Li4HI5 (#8) by r²SCAN shifted to the HSE06 gap with spin–orbit coupling → index of refraction along b at a wavelength of 589 nm 1.82, n (λ = 589 nm, E at 42° to a) 1.84, index of refraction at 589 nm for light polarized 46° from the c-axis 1.92
Bi2MgTiO6 (#146) by r2SCAN meta-GGA → electron effective mass m_n* (density of states) 1.3 m₀, conduction-band effective DOS at 300 K 3.6e+19 cm^-3, energy distance from the lowest conduction band to the next 0.38 eV, m_h* 3.0 m₀, density-of-states mass m_d* for holes 13 m₀, N_v at 300 K 1.2e+21 cm^-3
LaYZn2Ge2 (#194) by r2SCAN meta-GGA → Bader volume averaged over La sites 23.3 Å³, Bader volume averaged over Y sites 16.0 Å³, Bader volume averaged over Zn sites 18.3 Å³, Bader volume averaged over Ge sites 26.7 Å³
PbPu(HF2)2F4 (#12) by r2SCAN meta-GGA → electron effective mass m_n* (density of states) 20 m₀, conduction-band effective DOS at 300 K 2.3e+21 cm^-3, separation between the lowest conduction band and the next one of the same spin 0.00 eV, separation between E_c↑ and E_c↓ 1.03 eV, m_h* 4.2 m₀, density-of-states mass m_d* for holes 6.2 m₀
Ni2IrPt2 (#166) by r²SCAN with spin–orbit coupling → magnetocrystalline anisotropy energy per unit volume 6.40 MJ/m³, magnetocrystalline energy 0.90 meV per magnetic atom, magnetic anisotropy field H_K 30 T, magnetic hardness parameter κ 5.30, theoretical limit of the magnetic energy product (BH)_max 57 kJ/m³, spin magnetization 0.54 T
NaAmPO4 (P3m1) by r²SCAN shifted to the HSE06 gap → refractive index n (λ → ∞) 1.83, ε_inf 3.34, index of refraction at 589 nm 1.89, zero-frequency electronic birefringence Δn(0) 0.031, refractive-index anisotropy at 589 nm 0.029, energy at which direct absorption first reaches 1 per micrometre 3.30 eV
C18H10S2 (#14) by r²SCAN+rVV10 → average C Bader charge -0.06 e, average H Bader charge 0.06 e, average S Bader charge 0.20 e
Y2Pt3Ga5 (#36) by r2SCAN meta-GGA → formation energy from the elements -0.97 eV/atom